Calculated properties

ordered HgSe0.5Te0.5 (space group C2/m)
functional: rev-vdW-DF2
mean Hg-site bond distance (CN = 5): 2.952 Å